Q: What does RPBE on r2SCAN geometries give for gold in place of an tantalum atom in amorphous Ni50Ta50 (mean over sites) (remark: the same calculation in r2SCAN missed its lab check; a learned potential made the glass; only 2 sites gave a value; sites were chosen for an easy hop of the host's atom)?
A: The vacancy-mechanism activation energy referenced to Ta self-diffusion, ΔEm − Eb with Eb positive for attraction is -0.01 eV.

Q: What does PBEsol on r2SCAN geometries give for beryllium in place of an tantalum atom in amorphous Cu50Ta50 (mean over sites) (remark: the same calculation in r2SCAN missed its lab check; a learned potential made the glass; only 2 sites gave a value; sites were chosen for an easy hop of the host's atom)?
A: The vacancy-mechanism activation energy referenced to Ta self-diffusion, ΔEm − Eb with Eb positive for attraction is 0.28 eV.

Task: estimate the r2SCAN result for silicon in place of an tantalum atom in amorphous Ir45Ta55 (mean over sites) (remark: this method missed its lab check; a learned potential made the glass; only 2 sites gave a value; sites were chosen for an easy hop of the host's atom).
Answer: vacancy-mechanism activation energy referenced to Ta self-diffusion, ΔEm − Eb with Eb positive for attraction 0.77 eV

Task: estimate the RPBE on r2SCAN geometries result for palladium in place of an tantalum atom in amorphous Cu50Ta50 (mean over sites) (remark: the same calculation in r2SCAN missed its lab check; a learned potential made the glass; only 2 sites gave a value; sites were chosen for an easy hop of the host's atom).
Answer: vacancy-mechanism activation energy referenced to Ta self-diffusion, ΔEm − Eb with Eb positive for attraction 0.27 eV